Formula; Symmetry; Method; net magnetization [μB per atom]
CaBiBr2; P-3m1; rev-vdW-DF2; 0.0
monoclinic gallium(II) selenide; P2/m, #10; r²SCAN+rVV10; 0.0
K2Ca3Si3O10; P-1; r²SCAN; 0.0
orthorhombic KP3Rb; Fmmm, #69; r²SCAN; 0.0
hexagonal P3RaW3; P6_3/m, #176; r²SCAN; 0.0
Th3B2C3; P2/m; r²SCAN; 0.0
LaOsGe3; I4mm; r²SCAN; 0.0
trigonal PtSeTe; P3m1, #156; r²SCAN+D4; 0.0
tetragonal Li8O3; I4/mmm, #139; r²SCAN; 0.0
orthorhombic CoHf2P; Pmmn, #59; r²SCAN; 0.0
hexagonal GaHfN2Ta2; P6_3/mmc, #194; r²SCAN; 0.0
orthorhombic FrGaO6Si2; C222_1, #20; r²SCAN; 0.0
hexagonal AlLi3Lu3Si2; P-62m, #189; r²SCAN; 0.0
rhombohedral C3HfLi2N6; R-3c, #167; r²SCAN; 0.0
cubic GaRuTcW; F-43m, #216; r²SCAN; 0.0
NaPtH2; R-3m; r²SCAN; 0.0
tetragonal Hf8O32Si7Ti; I-42m, #121; r²SCAN+rVV10; 0.0
orthorhombic AsBa3K3P2; Cmcm, #63; r²SCAN+rVV10; 0.0
RbNaTeCl6; P312; r²SCAN+rVV10; 0.0
TaVP; Pnma; r²SCAN; 0.0
tetragonal BaCsH4Na; I4mm, #107; r²SCAN; 0.0
YAB (YAl3(BO3)4); R32; r²SCAN; 0.0
LaLuCCl2; P3m1; r²SCAN+D4; 0.0
YHf2TaO8; P2/c; r²SCAN; 0.0
tetragonal BeBr5Cs2In; I4/mcm, #140; r²SCAN+rVV10; 0.0
LiCa3C4; Immm; r²SCAN; 0.0
monoclinic rubidium hydrogen sulfide; P2_1/m, #11; HSE; 0.0
orthorhombic AlC2Ca2Li; Ibam, #72; r²SCAN+rVV10; 0.0
orthorhombic CuLa5MgPt; Amm2, #38; GGA-PBE; 0.0
orthorhombic K2MnTe2; Ibam, #72; r²SCAN+rVV10; 0.0
hexagonal CuTe2Y; P6_3mc, #186; HSE06+D3; 0.0
Th3ScSi6; P6/mmm; r²SCAN; 0.0